First-principles data

When Cu2HgSiTe2Se2 in C2, no. 5 is calculated with HSE06 hybrid DFT, the κph at room temperature along the most thermally conductive direction, from the BTE at the HSE06 level is 1.78 W/(m K).
We ran HSE06 hybrid DFT on TlYTe4 in P4/nbm, no. 125 and found that its κph at room temperature along the most thermally conductive direction, from the BTE at the HSE06 level is 0.76 W/(m K).
We ran HSE06 hybrid DFT on Cd2SnSiAs4 in I-4, no. 82 (temperature: 300) and found that its κph at room temperature along the most thermally conductive direction, from the BTE at the HSE06 level is 7.05 W/(m K), its orientation-averaged phonon thermal conductivity at room temperature excluding phonon-isotope scattering (BTE with the HSE06 hybrid functional) is 6.98 W/(m K), its relative weight of the four-phonon channel in the scattering of phonons that carry heat, from HSE06-based Boltzmann transport at room temperature is 12.7 %, its κ-weighted median phonon MFP (HSE06, BTE, 300 K) is 241.8 nm, its κ_lat (a axis, 300 K, HSE06 BTE) is 7.05 W/(m K) and its κ_lat along the b axis at room temperature from the phonon Boltzmann equation in HSE06 is 7.05 W/(m K).
We ran HSE06 hybrid DFT on Hf2TiO6 in Pbcn, no. 60 (temperature: 300) and found that its κph at room temperature along the most thermally conductive direction, from the BTE at the HSE06 level is 5.06 W/(m K), its orientation-averaged phonon thermal conductivity at room temperature excluding phonon-isotope scattering (BTE with the HSE06 hybrid functional) is 4.40 W/(m K), its relative weight of the four-phonon channel in the scattering of phonons that carry heat, from HSE06-based Boltzmann transport at room temperature is 3.9 %, its κ-weighted median phonon MFP (HSE06, BTE, 300 K) is 34.7 nm, its κ_lat (a axis, 300 K, HSE06 BTE) is 5.02 W/(m K) and its κ_lat along the b axis at room temperature from the phonon Boltzmann equation in HSE06 is 3.02 W/(m K).
We ran HSE06 hybrid DFT on CaCd2O3 in Cmcm, no. 63 (temperature: 300) and found that its κph at room temperature along the most thermally conductive direction, from the BTE at the HSE06 level is 17.52 W/(m K), its orientation-averaged phonon thermal conductivity at room temperature excluding phonon-isotope scattering (BTE with the HSE06 hybrid functional) is 11.48 W/(m K), its relative weight of the four-phonon channel in the scattering of phonons that carry heat, from HSE06-based Boltzmann transport at room temperature is 10.5 %, its κ-weighted median phonon MFP (HSE06, BTE, 300 K) is 124.3 nm, its κ_lat (a axis, 300 K, HSE06 BTE) is 8.45 W/(m K) and its κ_lat along the b axis at room temperature from the phonon Boltzmann equation in HSE06 is 8.03 W/(m K).
When chalcopyrite silver gallium telluride (temperature: 300) is calculated with HSE06 hybrid DFT, the κph at room temperature along the most thermally conductive direction, from the BTE at the HSE06 level is 2.08 W/(m K), the orientation-averaged phonon thermal conductivity at room temperature excluding phonon-isotope scattering (BTE with the HSE06 hybrid functional) is 2.09 W/(m K), the relative weight of the four-phonon channel in the scattering of phonons that carry heat, from HSE06-based Boltzmann transport at room temperature is 21.7 %, the κ-weighted median phonon MFP (HSE06, BTE, 300 K) is 98.5 nm, the κ_lat (a axis, 300 K, HSE06 BTE) is 2.08 W/(m K) and the κ_lat along the b axis at room temperature from the phonon Boltzmann equation in HSE06 is 2.08 W/(m K). As measured, it has a thermal conductivity of 1 W/(m K) (chalcopyrite, 300 K).
We ran HSE06+D3 on Ge3AsP2 in C2/m, no. 12 (temperature: 300) and found that its κph at room temperature along the most thermally conductive direction, from the BTE at the HSE06 level is 32.82 W/(m K), its orientation-averaged phonon thermal conductivity at room temperature excluding phonon-isotope scattering (BTE with the HSE06 hybrid functional) is 20.18 W/(m K), its relative weight of the four-phonon channel in the scattering of phonons that carry heat, from HSE06-based Boltzmann transport at room temperature is 5.6 %, its κ-weighted median phonon MFP (HSE06, BTE, 300 K) is 97.6 nm, its κ_lat (a axis, 300 K, HSE06 BTE) is 8.86 W/(m K) and its κ_lat along the b axis at room temperature from the phonon Boltzmann equation in HSE06 is 32.82 W/(m K).
We ran HSE06 hybrid DFT on magnesia (MgO) and found that its κph at room temperature along the most thermally conductive direction, from the BTE at the HSE06 level is 54.27 W/(m K).
We ran HSE06 hybrid DFT on CuHg2BSe4 in I-4, no. 82 (temperature: 300) and found that its κph at room temperature along the most thermally conductive direction, from the BTE at the HSE06 level is 0.87 W/(m K), its orientation-averaged phonon thermal conductivity at room temperature excluding phonon-isotope scattering (BTE with the HSE06 hybrid functional) is 0.86 W/(m K), its relative weight of the four-phonon channel in the scattering of phonons that carry heat, from HSE06-based Boltzmann transport at room temperature is 26.0 %, its κ-weighted median phonon MFP (HSE06, BTE, 300 K) is 37.8 nm, its κ_lat (a axis, 300 K, HSE06 BTE) is 0.87 W/(m K) and its κ_lat along the b axis at room temperature from the phonon Boltzmann equation in HSE06 is 0.87 W/(m K).
When ilmenite-type ZnGeO3 in R-3 is calculated with HSE06 hybrid DFT, the κph at room temperature along the most thermally conductive direction, from the BTE at the HSE06 level is 10.21 W/(m K).
When Be2TeSe in I-42d is calculated with HSE06 hybrid DFT, the κph at room temperature along the most thermally conductive direction, from the BTE at the HSE06 level is 46.80 W/(m K).
When BaMg2O3 in Immm, no. 71 (temperature: 300) is calculated with HSE06 hybrid DFT, the κph at room temperature along the most thermally conductive direction, from the BTE at the HSE06 level is 10.42 W/(m K), the orientation-averaged phonon thermal conductivity at room temperature excluding phonon-isotope scattering (BTE with the HSE06 hybrid functional) is 9.12 W/(m K), the relative weight of the four-phonon channel in the scattering of phonons that carry heat, from HSE06-based Boltzmann transport at room temperature is 8.2 %, the κ-weighted median phonon MFP (HSE06, BTE, 300 K) is 9.6 nm, the κ_lat (a axis, 300 K, HSE06 BTE) is 9.02 W/(m K) and the κ_lat along the b axis at room temperature from the phonon Boltzmann equation in HSE06 is 10.42 W/(m K).
When 8H-ZnS in P63mc is calculated with HSE06 hybrid DFT, the κph at room temperature along the most thermally conductive direction, from the BTE at the HSE06 level is 31.70 W/(m K) and the increase in lattice thermal conductivity on isotopic purification at room temperature (HSE06) is 8.7 %.
When In2AlAsSe3 in Cm (temperature: 300) is calculated with HSE06 hybrid DFT, the κph at room temperature along the most thermally conductive direction, from the BTE at the HSE06 level is 7.18 W/(m K), the orientation-averaged phonon thermal conductivity at room temperature excluding phonon-isotope scattering (BTE with the HSE06 hybrid functional) is 5.26 W/(m K), the relative weight of the four-phonon channel in the scattering of phonons that carry heat, from HSE06-based Boltzmann transport at room temperature is 20.9 %, the κ-weighted median phonon MFP (HSE06, BTE, 300 K) is 62.9 nm, the κ_lat (a axis, 300 K, HSE06 BTE) is 4.53 W/(m K) and the κ_lat along the b axis at room temperature from the phonon Boltzmann equation in HSE06 is 7.18 W/(m K).
We ran HSE06 hybrid DFT on CuMgInTe3 in C222_1, no. 20 (temperature: 300) and found that its κph at room temperature along the most thermally conductive direction, from the BTE at the HSE06 level is 6.79 W/(m K), its orientation-averaged phonon thermal conductivity at room temperature excluding phonon-isotope scattering (BTE with the HSE06 hybrid functional) is 6.13 W/(m K), its relative weight of the four-phonon channel in the scattering of phonons that carry heat, from HSE06-based Boltzmann transport at room temperature is 17.0 %, its κ-weighted median phonon MFP (HSE06, BTE, 300 K) is 157.3 nm, its κ_lat (a axis, 300 K, HSE06 BTE) is 4.98 W/(m K) and its κ_lat along the b axis at room temperature from the phonon Boltzmann equation in HSE06 is 6.33 W/(m K).
We ran HSE06 hybrid DFT on zinc-blende BeS in F-43m (temperature: 300) and found that its κph at room temperature along the most thermally conductive direction, from the BTE at the HSE06 level is 168.62 W/(m K), its orientation-averaged phonon thermal conductivity at room temperature excluding phonon-isotope scattering (BTE with the HSE06 hybrid functional) is 183.47 W/(m K), its relative weight of the four-phonon channel in the scattering of phonons that carry heat, from HSE06-based Boltzmann transport at room temperature is 5.5 %, its κ-weighted median phonon MFP (HSE06, BTE, 300 K) is 213.1 nm, its κ_lat (a axis, 300 K, HSE06 BTE) is 168.62 W/(m K) and its κ_lat along the b axis at room temperature from the phonon Boltzmann equation in HSE06 is 168.62 W/(m K).
When BaMg2(AsO4)2 in R-3 (temperature: 300) is calculated with HSE06 hybrid DFT, the κph at room temperature along the most thermally conductive direction, from the BTE at the HSE06 level is 2.53 W/(m K), the orientation-averaged phonon thermal conductivity at room temperature excluding phonon-isotope scattering (BTE with the HSE06 hybrid functional) is 2.08 W/(m K), the relative weight of the four-phonon channel in the scattering of phonons that carry heat, from HSE06-based Boltzmann transport at room temperature is 15.4 %, the κ-weighted median phonon MFP (HSE06, BTE, 300 K) is 3.2 nm, the κ_lat (a axis, 300 K, HSE06 BTE) is 2.53 W/(m K) and the κ_lat along the b axis at room temperature from the phonon Boltzmann equation in HSE06 is 2.53 W/(m K).
When Ga4TiO8 in C2/m, no. 12 is calculated with HSE06 hybrid DFT, the κph at room temperature along the most thermally conductive direction, from the BTE at the HSE06 level is 16.79 W/(m K) and the increase in lattice thermal conductivity on isotopic purification at room temperature (HSE06) is 0.71 %.
We ran HSE06 hybrid DFT on rhombohedral aluminium carbide in R-3m, no. 166 (temperature: 300) and found that its κph at room temperature along the most thermally conductive direction, from the BTE at the HSE06 level is 29.62 W/(m K), its orientation-averaged phonon thermal conductivity at room temperature excluding phonon-isotope scattering (BTE with the HSE06 hybrid functional) is 29.41 W/(m K), its relative weight of the four-phonon channel in the scattering of phonons that carry heat, from HSE06-based Boltzmann transport at room temperature is 4.0 %, its κ-weighted median phonon MFP (HSE06, BTE, 300 K) is 56.1 nm, its κ_lat (a axis, 300 K, HSE06 BTE) is 29.62 W/(m K) and its κ_lat along the b axis at room temperature from the phonon Boltzmann equation in HSE06 is 29.62 W/(m K).
We ran HSE06 hybrid DFT on chalcopyrite MgSnP2 (temperature: 300) and found that its κph at room temperature along the most thermally conductive direction, from the BTE at the HSE06 level is 22.43 W/(m K), its orientation-averaged phonon thermal conductivity at room temperature excluding phonon-isotope scattering (BTE with the HSE06 hybrid functional) is 21.48 W/(m K), its relative weight of the four-phonon channel in the scattering of phonons that carry heat, from HSE06-based Boltzmann transport at room temperature is 7.6 %, its κ-weighted median phonon MFP (HSE06, BTE, 300 K) is 263.2 nm, its κ_lat (a axis, 300 K, HSE06 BTE) is 19.15 W/(m K) and its κ_lat along the b axis at room temperature from the phonon Boltzmann equation in HSE06 is 19.15 W/(m K).
We ran HSE06 hybrid DFT on BaMn2O(AsO4)2 in C2, no. 5 (temperature: 300) (remark: without scattering by spins) and found that its κph at room temperature along the most thermally conductive direction, from the BTE at the HSE06 level is 3.66 W/(m K), its orientation-averaged phonon thermal conductivity at room temperature excluding phonon-isotope scattering (BTE with the HSE06 hybrid functional) is 2.55 W/(m K), its κ_lat (a axis, 300 K, HSE06 BTE) is 3.63 W/(m K), its κ_lat along the b axis at room temperature from the phonon Boltzmann equation in HSE06 is 2.54 W/(m K) and its lattice thermal conductivity along the c axis at room temperature (BTE, HSE06) is 1.51 W/(m K).
When calcite-type scandium borate is calculated with HSE06 hybrid DFT, the κph at room temperature along the most thermally conductive direction, from the BTE at the HSE06 level is 18.77 W/(m K).
We ran HSE06 hybrid DFT on Sr3Ga2N4 in Pnna and found that its κph at room temperature along the most thermally conductive direction, from the BTE at the HSE06 level is 3.18 W/(m K).
When AgZnGaS3 in Cm, no. 8 is calculated with HSE06 hybrid DFT, the κph at room temperature along the most thermally conductive direction, from the BTE at the HSE06 level is 4.69 W/(m K).